Calculated properties

compound & symmetry & case & method & remark & result \\
\hline
RhSi & Pnma & Sn migration by the vacancy mechanism, on Si's site, paired with a vacancy of Si, axes b < a < c, rich limits set by the pure elements or spontaneous vacancies, ignoring other compounds & PBEsol on r2SCAN geometries & the same calculation in r2SCAN missed its lab check; diffusion in real samples may be far faster & E$_{a}$ for diffusion, equilibrium c$_{v}$, Rh-rich 2.62 eV; E$_{a}$ for diffusion, equilibrium c$_{v}$, Si-rich 4.39 eV \\
quartz-type germania & - & aluminum on the germanium site next to phosphorus on the germanium site (AlGe–PGe), q = +1, S = 1/2, approximately C1 symmetry & HSE06 & HSE06, which gave the structure, may spread the hole too far & total spin population on the Al atoms -0.01 electrons; total spin population on the Ge atoms -0.01 electrons; total spin population on the O atoms 1.02 electrons; total spin population on the P atoms 0.00 electrons \\
bimolecular gas-phase exchange Ta(CH$_{3}$O)$_{5}$ + Al(CH$_{3}$)$_{3}$ → Ta(CH$_{3}$O)$_{4}$(CH$_{3}$) + Al(CH$_{3}$O)(CH$_{3}$)$_{2}$ & - & - & PBE0-D3(BJ)//ωB97X-D3(BJ) & not checked against measurements & 298 K reaction enthalpy 0.3 kJ/mol \\
an extra Ir atom in amorphous GeSe & - & charge 0, mean over cells' lowest sites & r2SCAN & a learned potential made the glass; charge or spin leaves the guest in some cells; an electronic state is unsure & Q$_{B}$(Ir) -0.43 e; spin moment of the whole cell (N↑ − N↓) 1 μB \\